{"compound": "Pt3Se4", "space_group": "R-3m", "method": "r²SCAN+D4", "enthalpy of formation [eV per atom]": -0.39}
{"compound": "Sn3GaCa4", "space_group": "Pmm2", "method": "r²SCAN+rVV10", "enthalpy of formation [eV per atom]": -0.73}
{"compound": "NbNaS2", "space_group": "P63/mmc", "method": "r²SCAN+rVV10", "enthalpy of formation [eV per atom]": -1.45}
{"compound": "La4O4S3", "space_group": "Amm2", "method": "r2SCAN", "enthalpy of formation [eV per atom]": -3.17}
{"compound": "ZnPtCe", "space_group": "Pnma", "method": "r²SCAN+rVV10", "enthalpy of formation [eV per atom]": -0.90}
{"compound": "Ga3NiHf2", "space_group": "R-3m", "method": "r2SCAN", "enthalpy of formation [eV per atom]": -0.53}
{"compound": "La3As2Te", "space_group": "C2/m", "method": "r2SCAN", "enthalpy of formation [eV per atom]": -1.89}
{"compound": "Hf4CO", "space_group": "P-3m1", "method": "r²SCAN+rVV10", "enthalpy of formation [eV per atom]": -1.30}